DFT results

1. AlGa3Sn4Te4 in Pm, #6: rVV10 E_f -0.17 eV/atom
2. SrIn6Zn4 in P-6m2, #187: HSE06 E_f -0.09 eV/atom